According to DFT (r2SCAN), CaDy2Ta2WN6 (space group Pnma) (remark: 4f moments left out) has a net magnetic moment of 0.00 μB/atom. According to HSE06+D3, SmInS3 (space group Pnma) has a volume of 20.0 Å³/atom. According to Ziman's formula (on r2SCAN's electron-phonon coupling, with PBEsol's spin-orbit correction), B3 Be1 Hf2 (space group P6/mmm, hexagonal) has a rise of the phonon-limited resistivity with temperature at 300 K of 0.482 % per K. According to DFT (r2SCAN), Ho1 S3 Sc1 (001) (space group Pnma, orthorhombic) has a surface energy of 0.88 J/m2. According to r2SCAN+rVV10, rhombohedral BTO (space group R3m, rhombohedral) has a formation energy of -3.49 eV/atom. Measurements on BaTiO3 (P4mm) find a formation enthalpy of -1659.8 kJ/mol (298 K). At the rev-vdW-DF2 level, lead chloride iodide (space group Pnma, orthorhombic) shows a formation energy of -0.99 eV/atom. According to DFT (r2SCAN), B5 O26 P7 Pd1 (171) (space group P2, monoclinic) (remark: may be polar) has a surface energy of 0.88 J/m2. At the DFT (r2SCAN) level, Bi5 La3 Ti1 (space group P63/mcm, hexagonal) shows a shear modulus of 30 GPa and a Young's modulus of 76 GPa. At the r2SCAN+U level, Cu2MgO4 (space group I41/amd) (no spin) shows a density of 4.57 g/cm³. According to hybrid DFT (HSE06), B6 Na1 Si1 (space group Cmcm, orthorhombic) has a calculated band gap of 2.92 eV. At the DFT (r2SCAN) level, Cd1 Cu1 Te2 Tl1 (space group Pnma, orthorhombic) shows a net magnetic moment of 0.00 μB/atom. At the HSE06 with spin-orbit coupling level, Au1 Bi1 Pb3 S5 (space group Cm, monoclinic) shows a share of Rashba's pattern in the valence edge's spins in HSE06 of 92 %. At the DFT (r2SCAN) level, Ca1 N2 Sn1 (space group R-3m, rhombohedral) shows a bulk modulus of 158 GPa. According to hybrid DFT (HSE06), Cd3 Hg1 Sn1 Te6 (space group Cc, monoclinic) has a calculated least direct gap of 0.64 eV and a density of 6.04 g/cm³. At the DFT (PBEsol) level, Ga3 Nb1 Rh1 Ru3 (space group R-3m, rhombohedral) shows a net magnetic moment of 0.00 μB/atom. According to r2SCAN+rVV10, Cd1 O16 Sb8 Zn3 (space group C2, monoclinic) has a volume of 15.7 Å³/atom. At the DFT (r2SCAN) level, B1 Be2 Cu1 S4 (space group Pmc21, orthorhombic) shows a net magnetic moment of 0.00 μB/atom. At the DFT (r2SCAN) level, O12 Sr4 Ta1 Ti3 (space group Im-3m, cubic) shows a shear modulus of 116 GPa and a Young's modulus of 288 GPa. At the r2SCAN's bands fitted to HSE06's (with spin-orbit coupling) level, Sb1 Sc1 Te3 (space group R3m, rhombohedral) (temperature: 300, bands: hse06, carriers: holes, doping: 19) shows a band gap of the bands used, in HSE06 with spin-orbit coupling of 0.52 eV. At the r2SCAN with the gap of G0W0@r2SCAN, with independent particles level, Ba2 H6 Ru1 (space group Fm-3m, cubic) (gap: G0W0, wavelength: 193, period: 100, width: 30, height: 150) shows a film's refractive index n at 193 nm of 2.52 and a film's extinction coefficient k at 193 nm of 1.11. At the r2SCANh level, Ba3Nb5O14N (space group Pc) shows a calculated band gap of 2.21 eV. According to DFT (r2SCAN), iridium diphosphide (space group Fdd2, orthorhombic) has a formation energy of -0.80 eV/atom. At the DFT (r2SCAN) level, As1 Cs1 K1 (0001) (space group R-3m, rhombohedral) shows a work function of 1.58 eV. At the phonons alone in r2SCAN, at 300 K level, TiV2B6 (space group Cmmm) shows a mean free path of electrons at 300 K in r2SCAN of 8.5 nm. According to hybrid DFT (HSE06), MgCoAlO4 (space group P4122) (temperature: 300) has a lattice thermal conductivity in its best direction at 300 K by the Boltzmann equation in HSE06 of 46.61 W/(m K), a mean lattice thermal conductivity with one isotope of each element at 300 K by the Boltzmann equation in HSE06 of 45.08 W/(m K), a share of the heat-carrying phonons' scattering that is by four-phonon collisions at 300 K by the Boltzmann equation in HSE06 of 1.5 %, a free path beyond which half of the heat is carried at 300 K by the Boltzmann equation in HSE06 of 180.2 nm, a lattice thermal conductivity along a at 300 K by the Boltzmann equation in HSE06 of 43.64 W/(m K) and a lattice thermal conductivity along b at 300 K by the Boltzmann equation in HSE06 of 43.64 W/(m K). At the time-dependent r2SCAN level, Os1 Re14 Ru1 (space group Amm2, orthorhombic) shows a main peak of electron energy loss by TDDFT of 28.8 eV. At the DFT (r2SCAN) level, N5 Sc3 Zr2 (space group Immm, orthorhombic) (spin-orbit: if heavy) shows a resistivity at 300 K of a square wire 8 nm wide in r2SCAN, with any correction for spin-orbit coupling of 20.3 μΩ cm. At the r2SCAN+rVV10 level, CsTi3Te3 (space group P63/m) shows a bulk modulus of 24 GPa. According to DFT (r2SCAN), Ta2NbC2N (space group P63/mmc) has a shear modulus of 213 GPa and a Young's modulus of 527 GPa. At the DFT (r2SCAN) level, CaTiO3 (space group R3c) shows an electronic permittivity of 5.22, a lowest optical vibration at Γ of 109 cm⁻¹, a highest vibration at Γ, with the longitudinal shift of 831 cm⁻¹ and a mean frequency of the polar vibrations of 171 cm⁻¹. In experiments on CaTiO3 (Pnma), the electronic permittivity is 6 (from n squared). At the DFT (r2SCAN) level, Bi1 Hf1 O6 V1 (space group P21212, orthorhombic) shows an electronic permittivity by r2SCAN of 5.24. At the DFT (r2SCAN) level, Ge2 O6 Ti1 (space group Pnnm, orthorhombic) shows a net magnetic moment of 0.00 μB/atom.